Simulation summary

HSE06 ΔSCF on r²SCAN geometries run on low-density amorphous InGaZnO4 (4.75 g/cm³), In atom (with a share of the trapped electrons; neighbours O at 2.14, 2.16, 2.45 and 2.48 Å; nearest metal In at 2.97 Å; 2.95 Å from the defect) at interstitial H (charge -1; as a hydroxyl; nearest metals Zn at 2.5 Å, In at 2.8 Å, Ga at 2.9 Å, In at 2.9 Å and Ga at 3.5 Å) (remark: not checked against measurements; a learned potential made the glass; it may ionize in a larger cell; metals trap two of the electrons, and in HSE06 such forms are almost never as stable as charge +1; includes a lasting rearrangement of the glass; without the cell's charged background, about 0.2 eV higher per unit of positive charge) finished: ΔE_B(In 3d) with respect to the pristine-film In average = -0.81 eV